Computed values

[PBEsol] monoclinic In3Li5O4 in Pm, #6, external pressure of 4 GPa: volumetric mass density = 4.807 g/cm3, mean nearest-neighbour distance = 1.885 Å, avg. 1NN shell distance (Li site) = 1.895 Å
[PBE] Cs2Sn2Cl3Br3 in P-4m2: electron effective mass m* = 0.17 m₀
[r²SCAN] monoclinic ordered Zr0.6Ti0.4N in C2/m, #12: shortest N nearest-neighbour distance = 2.145 Å, longest N–neighbour distance in the first coordination sphere = 2.355 Å
[PBEsol] trigonal HfMoN2 in P-3m1, #164 (remark: doubtful): ⟨vF⟩ = 3.477 10⁵ m/s
[WC] Y2AlN3 in P-3m1, at 8 GPa (remark: doubtful: the gap is so narrow that the bands may be inverted): electron effective mass m* = 0.24 m₀
[PBEsol] Hg6PAs3 in R-3m (remark: doubtful): mean nearest-neighbour distance = 2.680 Å
[MACE-MPA-0+D3(BJ) (machine-learned potential)] BaSrNb4O12 in P2/m (remark: without LO-TO splitting): highest phonon wavenumber at q = 0 (without LO–TO splitting) = 735 cm^-1
[LDA] VSnPtSe6 in P3m1 (remark: doubtful: it includes the strain energy of another functional's geometry): E_form = -0.4 eV/atom
[LDA] wurtzite cadmium(II) sulfide: reciprocal of the direction-averaged inverse hole effective mass = 0.281 m₀; vs measured: hole mass 0.8 m_e (density-of-states)
[PBE] monoclinic Ni3PdSi4 in Pm, #6, (001) in-plane biaxial strain of +3%: average DOS within approximately ±0.2 eV of the Fermi level = 0.256 states/eV per atom
[MS2] H2NiO2, isolated sheet: CBM depth below vacuum = 1.2 eV
[PBE] rhombohedral BGaPSb in R3m, #160 (remark: doubtful): mean clamped-ion dielectric constant = 12.06, orientationally averaged refractive index in the long-wavelength limit = 3.473